Computed values

At the r²SCAN + SOC level, valence-band holes in Mg3Ta6O11 (P-3m1) (remark: The undoped crystal's own electrons and holes change the coefficient by 10 μV/K or more up to 10¹⁹ per cm³ at 600 K and up to 10²⁰ at 900 K, and the second set's often at heavier doping and lower temperature too. Those values, of which some even have their sign reversed, hang on the gap, and on giving electrons and holes the same relaxation time. r2SCAN usually makes a gap too narrow. HSE06 gives these bands a gap of 1.17 eV) shows a thermopower at 300 K for a doping level of 1e+18 cm⁻³ of 552 μV K⁻¹, a thermopower at 300 K for a doping level of 1e+19 cm⁻³ of 355 μV K⁻¹, a thermopower at 300 K for a doping level of 1e+20 cm⁻³ of 173 μV K⁻¹ and a thermopower at 300 K for a doping level of 1e+21 cm⁻³ of 55 μV K⁻¹.
According to r²SCAN + SOC, electrons in RuAl2 (I4/mmm) (remark: The undoped crystal's own electrons and holes change the coefficient by 10 μV/K or more up to 10²⁰ per cm³ at 300 K, up to 10²¹ at 600 K and up to 10²¹ at 900 K, and the second set's often at heavier doping and lower temperature too. Those values, of which some even have their sign reversed, hang on the overlap, and on giving electrons and holes the same relaxation time. HSE06 gives these bands a gap of 0.45 eV) has a thermopower at 300 K for a doping level of 1e+18 cm⁻³ of 41 μV K⁻¹, a thermopower at 300 K for a doping level of 1e+19 cm⁻³ of 32 μV K⁻¹, a thermopower at 300 K for a doping level of 1e+20 cm⁻³ of -49 μV K⁻¹ and a thermopower at 300 K for a doping level of 1e+21 cm⁻³ of -98 μV K⁻¹.